Calculated properties

Compound; Symmetry; Theory; Remark; Hole effective mass mh* harmonically averaged over directions [m₀]
ZrSe2Cl2; C2/m, no. 12; r2SCAN+D3(BJ); doubtful; 1.082
In2MnTeO8; Cmmm, no. 65; PBEsol; doubtful: the gap is so narrow that the bands may be inverted; 4.636
LiZnCl3; Cmc21; LDA; -; 1.196
YAgTe2; P-3m1, no. 164; PBEsol; doubtful: the gap is so narrow that the bands may be inverted; 0.192